Simulation summary

1. Ti2NbO6 (P42/mnm, tetragonal): r²SCAN energy width ΔE of the transparent range above the lowest plasmon resonance 0.00 eV, spectral width of the hyperbolic region 0.00 eV, chroma √(a*² + b*²) 12, CIELAB lightness 41, a* -3, b* -12
2. Er4PtCd (F-43m, cubic), (110) facet: r²SCAN surface energy γ 1.25 J/m2
3. Nb5Al (Cmmm), (100) surface: r²SCAN work function Φ 4.64 eV
4. ScReSi (Pnma, orthorhombic): r²SCAN crystal density 9.00 g/cm³, ΔE vs. competing phases -35 meV/atom, E_coh 6.11 eV/atom, Fermi-level density of states 0.38 per eV per atom
5. tetragonal Ru2Si3 (P-4c2), (113) surface: r²SCAN (remark: may be polar) surface energy γ 2.11 J/m2
6. Sr2Nb5O9 (P4/mmm, tetragonal): r²SCAN+rVV10 E_f -2.85 eV/atom
7. O3-NaVO2: r²SCAN E_f -2.40 eV/atom
8. Mg3MnO4 (I4/mmm): r²SCAN+U net magnetic moment μ 0.00 Bohr magnetons per atom
9. InSiS3 (R-3, rhombohedral), bands: hse06, direction: fastest, kelvin: 300, field: 100, length: 50, mass: 0.325: ensemble Monte Carlo (on r²SCAN's valleys corrected by HSE06, with an input set by hand) (remark: with an input chosen by hand) maximum electron drift velocity 1.00 10⁷ cm/s, electric field to reach 90% of the maximum electron drift velocity 96 kV/cm, electric field at peak electron drift velocity 130 kV/cm, (v_peak − v_d(2E_peak))/v_peak for electrons 26 %, v_drift (electrons, F = 100 kV/cm) 0.92 10⁷ cm/s, average carrier energy for electrons under a 100 kV/cm applied field 0.103 eV
10. ruarsite (RuAsS) (P21/c): HSE06+D3 computed energy gap 1.63 eV; vs experimental value: optical gap 1.2 eV (arsenopyrite type, 298 K, approximate, diffuse reflectance)
11. MgSiAsP (I212121, orthorhombic): Boltzmann equation in r²SCAN relative coherence contribution to the lattice thermal conductivity at room temperature (BTE, r2SCAN) 0.62 %, ratio of κ_L in the most conductive direction to that in the least conductive at room temperature (Boltzmann transport, r²SCAN) 1.16, smallest principal value of the lattice thermal conductivity tensor at room temperature from the Boltzmann transport equation with r²SCAN 16.45 W m-1 K-1, mean phonon Γ/ω at room temperature (r2SCAN BTE) 0.59 %, Tr(κ_L)/3 (r2SCAN, T = 300 K) 17.66 W m-1 K-1
12. MgHfN2 (I41/amd, tetragonal): r²SCAN, without spin-orbit coupling, averaged at 300 K, over all directions average effective mass of holes 0.64 m₀
13. Zn3SbI3 (Pm): HSE computed energy gap 1.89 eV
14. BeCN2 (I-4m2, tetragonal): r²SCAN+rVV10 shear modulus G 37 GPa, tensile modulus 102 GPa
15. Zn2SnO4 (Pnma): r²SCAN largest principal value of the r2SCAN BTE lattice thermal conductivity tensor at room temperature 7.56 W m-1 K-1
16. TiGeSi (Cmcm, orthorhombic), (010) facet: r²SCAN work function Φ 4.16 eV
17. CsAcNb2O7 (P4/mmm): HSE HSE06 BTE lattice thermal conductivity κ_L in the best-conducting direction at room temperature 4.01 W m-1 K-1
18. Sr3Ta2O8 (R-3m, rhombohedral), (10-11) facet: r²SCAN surface energy γ 1.13 J/m2
19. Ca2CdP2 (Cmc21, orthorhombic): r²SCAN with independent particles and HSE06's gap, where absorption reaches 1 per μm threshold energy hν for an absorption coefficient of 1 per micron 2.24 eV
20. Bi4Te5S (R-3m): optB86b-vdW net magnetic moment μ 0.00 Bohr magnetons per atom
21. Zr3Al (Pm-3m): isotropic Eliashberg theory in r²SCAN superconducting critical temperature T_c (isotropic Migdal–Eliashberg, r2SCAN) 0.7 K; vs experimental value: superconducting temperature 0.73 K
22. ilmenite NaBiO3 (R-3): Kwant, on bands from HSE06 with spin-orbit coupling reverse tunneling current at V_R = 0.3 V -3.6 log₁₀ of A/cm²
23. TlPbBr3 (Cmcm, orthorhombic): HSEsol net magnetic moment μ 0.00 Bohr magnetons per atom
24. NbV3O8 (Cm, monoclinic): r²SCAN+U computed minimum direct band gap 1.14 eV, computed E_g^SOC 1.08 eV
25. MgBON (Pca21): HSE average volume per atom 8.3 Å3/atom
26. AuIn3O6 (P-1, triclinic): r²SCAN+rVV10 shear modulus G 64 GPa, tensile modulus 172 GPa
27. PbDy2Te4 (P2/m, monoclinic): HSE (remark: 4f levels left out) computed energy gap 1.69 eV
28. CuCoBr4 (I-4): r²SCAN net magnetic moment μ 0.67 Bohr magnetons per atom
29. sulvanite-type Cu3VTe4 (P-43m, cubic): an optimally tuned hybrid with spin-orbit coupling computed energy gap 1.08 eV
30. HfZr3N4 (R-3m, rhombohedral): r²SCAN resistivity ρ at 300 K 17.0 uOhm cm
31. HoNiCu4 (P-6m2, hexagonal), (10-10) facet, no spin: r²SCAN surface energy γ 1.57 J/m2
32. Pr2Ir3Al9 (Cmcm): r²SCAN resistivity ρ at 300 K 37.1 uOhm cm